First-principles data

GGA-PBEsol run on hexagonal Ge1 Hf3 Si2 Ti3 (P-62m, #189), (10-10) slab, d_slab = 12.1 Å finished: N(E) within ~0.2 eV of EF = 0.894 states/eV per atom
r2SCAN+D3(BJ)-ATM run on KLuW2O8 (C2/c), neutral K interstitial, 24-atom cell finished: calculated maximum bandgap in the neighbourhood of the Fermi energy = 3.300 eV, calculated occupied-unoccupied gap = 0.000 eV
GGA-PBEsol run on orthorhombic Ge1 Hf1 O8 Sn2 (Cmmm, #65) (remark: without LO-TO splitting) finished: ω_max(Γ) = 773 1/cm
HSE run on InGa3PAs3 (Amm2), Si substituting for Ga (next to 2 As and 2 P), 1 in 12 finished: calculated maximum bandgap in the neighbourhood of the Fermi energy = 0.592 eV, calculated occupied-unoccupied gap = 0.000 eV
r²SCAN run on Cu2 Ir1 Mg4, film with its surfaces parallel to the (0001) planes, ~14 Å thick, indexed on the ordered crystal's axes, outermost Mg replaced by Al finished: vacuum work function = 4.48 eV
LDA run on orthorhombic Ga1 N1 O1 Zn1 (Pmc21, #26), (010) slab, d_slab = 5.6 Å finished: calculated lowest direct band-gap energy E_dir = 1.952 eV
r²SCAN run on tetragonal Cu1 Mg1 Pd2 (I4/mmm, #139), gold-on-palladium substitution (site 1 of 2), 1 out of 16 finished: unit cell dimension a = 4.157 Å, lattice constant c = 13.26 Å, mean dopant-site bond length (CN = 8) = 2.703 Å, ΔV_atom/V_atom = 0.777 %
HSE run on cubic Co1 Mg1 Ru1 V1 (F-43m, #216) (remark: doubtful: the average over energy may be far from the value at the Fermi level itself, and can even change the other way) finished: N(E) within ~0.4 eV of EF = 0.300 states/eV per atom
BEEF-vdW run on tetragonal Co2 Se2 Tl1 (I4/mmm, #139) finished: net spin moment = 0.35 μB/atom
HSE12 run on tetragonal Al1 Sc1 Zr2 (P4/mmm, #123) finished: incompressibility = 89 GPa
r²SCAN run on tetragonal Al4 Ca1 Ir1 Si2 (P4/mmm, #123), lead-on-silicon substitution, 1 out of 8 finished: unit cell dimension a = 4.170 Å, lattice constant c = 8.473 Å, mean dopant-site bond length (CN = 5) = 2.745 Å, ΔV_atom/V_atom = 2.607 %
HSE run on monoclinic Cu1 Mn1 Se4 Sn1 Zn1 (C2, #5) finished: V/N = 25.5 A^3/atom